First-principles data

* a Si dangling bond (backed by two Si and one O) near the interface of HfO2 on Si(001), 0.4 Å into the Si from interface 1, the upper (001) face of Si against HfO2, total charge +1, reaction: among the atoms of Si-H + H in a bond of the channel, a step that breaks Si-H, Si-O and Si-H and forms Si-Si, Si-H, O-H and Hf-O: DFT (r2SCAN) (remark: one path at one site in one model; a more direct path may be much lower; not checked against measurements) energy of the transition state with respect to a lone neutral dangling bond, a free H₂ molecule and a hole at the Si VBM 0.62 eV
* a Si dangling bond (backed by two N and one O) near the interface of Si2N2O on Si(001), 3.5 Å into the amorphous Si2N2O from interface 1, total charge +1, reaction: among the atoms of Si-H + H on an anion, a step that breaks O-H and forms H-H: hybrid DFT (HSE06) (remark: one path at one site in one model; a more direct path may be much lower; the H2 is bound to the site; not checked against measurements) energy of the transition state with respect to a lone neutral dangling bond, a free H₂ molecule and a hole at the Si VBM 0.04 eV
* Si dangling bond (three O back bonds) near the SiO₂/Si(001) interface (model 2), 2.6 Å into the amorphous SiO2 from interface 1, total charge +1, reaction: Si-H + H on an anion → bare Si + H2: HISS (remark: one path at one site in one model; the same calculation in HSE06 missed its lab check) energy of the transition state with respect to a lone neutral dangling bond, a free H₂ molecule and a hole at the Si VBM 0.11 eV, final-state energy relative to the isolated neutral dangling bond, gas-phase H₂ and a hole at the Si VBM -0.31 eV
* a Si dangling bond (backed by three Si) near the interface of HfSiO4 on Si(001), 0.5 Å into the Si from interface 2, the lower (001) face of Si against HfSiO4, total charge +1, reaction: Si-H + H on an anion → bare Si + H2: HISS (remark: one path at one site in one model; the H2 is bound to the site; the same calculation in HSE06 missed its lab check) energy of the transition state with respect to a lone neutral dangling bond, a free H₂ molecule and a hole at the Si VBM -0.28 eV, final-state energy relative to the isolated neutral dangling bond, gas-phase H₂ and a hole at the Si VBM -0.37 eV